Simulation summary

* As4SnS8 (F-43m, #216), at a pressure of 4.5 GPa: TASK (remark: doubtful) electron effective mass m* 0.45 m₀
* Sc2RuPd (Fm-3m, #225): DFT (PBEsol) DOS near EF (about ±0.2 eV) 0.362 states/eV per atom, mean carrier speed at the Fermi energy 4.837 10⁵ m/s, Hill-averaged shear modulus GH 56.13 GPa, aggregate Young's modulus Y (VRH) 149.1 GPa, elastic modulus C11 215.7 GPa, elastic modulus C12 109.2 GPa
* Rh3Ni (R-3m), on the lattice of Co3Ni: DFT (LDA) net magnetization 0.00 μ_B/atom
* Hf3PtS4Te4 (P2/m, #10), (100) in-plane biaxial strain of +2%: r²SCAN+D3(BJ) calculated electronic band gap 0.00 eV
* CrAl3 (I4/mmm, #139), uniaxial ε_[001] = +2%, ε⊥ = 0: DFT (LDA) (remark: not the ground state) net magnetization 0.45 μ_B/atom
* Ba6Cu5O15 (R32, #155): DFT (r2SCAN) DOS near EF (about ±0.4 eV) 0.426 states/eV per atom, degree of spin polarisation around EF 71.02 %, largest local spin magnetic moment μ_spin 0.799 Bohr magnetons
* Ti5Se4 (I4/m, #87): HSE12 DOS near EF (about ±0.2 eV) 0.488 states/eV per atom
* CaPtAl4Ge2 (R-3m): PET-OMat-S (machine-learned potential) mean atomic volume 20.3 A^3/atom
* Ir2As3N (P21, #4): DFT (PBEsol) mean atomic volume 15.6 A^3/atom
* ordered MnPd2Si0.5Ge0.5 (Amm2, #38), in the ferromagnetic phase: MS-B86bl DOS near EF (about ±0.4 eV) 0.340 states/eV per atom, degree of spin polarisation around EF -10.16 %, largest local spin magnetic moment μ_spin 4.033 Bohr magnetons
* Nb5Mo (P4/mmm, #123), shear strain of +5.4% between the [001] and [110] directions: AM05 calculated electronic band gap 0.00 eV
* anti-Ruddlesden–Popper Ca4As2O (I4/mmm, #139), under biaxial strain of +1.5% in the (100) plane, other dimensions fixed: DD-r²SCANH calculated direct band gap 2.445 eV
* CaCoIn2 (Cmcm), on the lattice of CaIrIn2: DFT (r2SCAN) average nearest-neighbor distance ⟨dNN⟩ 2.780 Å, mean bond length between the Co site and its 9 nearest neighbours 2.855 Å
* Ga6AlP6As (R3m, #160), at a pressure of 2 GPa: SevenNet-0+D3(BJ) (machine-learned potential) mean atomic volume 20.0 A^3/atom
* IrCo2PtSi4 (Pmmm, #47): revTPSS DOS near EF (about ±0.2 eV) 0.440 states/eV per atom, degree of spin polarisation around EF 9.85 %, largest local spin magnetic moment μ_spin 0.602 Bohr magnetons
* PtCu (C2, #5): DFT (PBEsol) DOS near EF (about ±0.2 eV) 0.691 states/eV per atom
* Ba2MgP2 (Cmc21): PET-MAD-S 1.6 (machine-learned potential) lowest Γ-point phonon frequency excluding acoustic modes (imaginary reported as negative) 62.30 cm⁻¹
* Mo2CrTiN4 (P-3m1, #164): DFT (PBEsol) bulk elastic modulus 352 GPa
* Co7AgCuSn3 (Imm2): MACE-MPA-0 (machine-learned potential) formation energy 0.14 eV/atom
* Hf6GeSi (Pm-3): hybrid DFT (HSE06) Poisson's ratio (Hill) 0.313, polycrystalline longitudinal sound velocity 3.928 km/s, shear sound speed (polycrystalline) 2.050 km/s, θD from the mean sound velocity 252.0 K
* RbCuF6 (R-3, #148), with the lattice vectors of RbAuF6: DFT (PBEsol) calculated electronic band gap 0.65 eV
* LiMn3C (Pm-3m, #221): RPA@PBEsol (remark: doubtful: it includes the strain energy of another functional's geometry) formation energy 0.13 eV/atom
* Si2CSn (Pmm2): PET-OMat-S (machine-learned potential) (remark: without LO-TO splitting) highest optical phonon frequency at Γ 691 cm⁻¹
* In2AlPAs2 (Pm, #6): PET-OMAD-S (machine-learned potential) Hill-averaged shear modulus GH 28.87 GPa, aggregate Young's modulus Y (VRH) 74.93 GPa, Poisson's ratio (Hill) 0.298, Vickers hardness (empirical model) 4.359 GPa, polycrystalline longitudinal sound velocity 4.589 km/s, shear sound speed (polycrystalline) 2.463 km/s
* Cd5ZnS5Se (Cm, #8): DFT (PBEsol) mean atomic volume 24.3 A^3/atom
* Pb3P2Se6 (P-3, #147), -2% [1-100] uniaxial strain: DFT (PBEsol) mean atomic volume 27.7 A^3/atom
* Ti2Nb2CN (P3m1): PET-OMAD-S (machine-learned potential) mean atomic volume 13.1 A^3/atom
* BaLuP2O8 (P-3m1, #164): HSE03+SOC mean atomic volume 15.9 A^3/atom
* TaS2, freestanding sheet, uniaxially strained in-plane by -1.2%, normal to a shortest lattice vector: DFT (PBEsol) work function 5.94 eV
* Pb2SiTeSe3 (P21/m, #11), with the lattice vectors of Ba2SiTeSe3: hybrid DFT (HSE06) calculated electronic band gap 1.61 eV
* KAgTlAlS4 (I-4, #82): hybrid DFT (HSE06) volumetric mass density 3.991 g/cc, average nearest-neighbor distance ⟨dNN⟩ 2.444 Å, a 6.274 Å, lattice parameter c 10.71 Å, mean bond length between the K site and its 4 nearest neighbours 2.978 Å
* Mn2Rh3Sb (P-3m1, #164), (0001) in-plane biaxial strain of +1.5%: PET-OMat-S (machine-learned potential) mean atomic volume 15.5 A^3/atom